DFT results

GGA-PBEsol predicts that a Ru dopant on a Ta site (Ru_{Ta}) in double perovskite strontium aluminum tantalate (Fm-3m) (1/4 substitution) has a lattice parameter a of 7.746 Å, an average distance from the dopant site to its 6 nearest neighbors of 1.945 Å and a ΔV/V (per-atom volumes) of -0.890 %.

r²SCAN predicts that a Sn dopant on a W site (Sn_{W}) in tungsten trioxide (P-42_1m) (1/8 substitution) has a lattice parameter a of 7.650 Å and an average distance from the dopant site to its 6 nearest neighbors of 2.015 Å.